Within r²SCAN, ScGaTe3 in Cmc21 is found to have a crystallographic density Dx of 5.10 g/cc, an energy relative to competing phases of 21 meV atom⁻¹ and a cohesive energy (E_coh) of 3.65 eV atom⁻¹.

C₃Ta₂W in P6̄m2 was studied in r²SCAN, where its crystallographic density Dx equals 14.77 g/cc, its energy relative to competing phases equals 76 meV atom⁻¹, its cohesive energy (E_coh) equals 8.23 eV atom⁻¹ and its Fermi-level density of states equals 0.13 per eV per atom.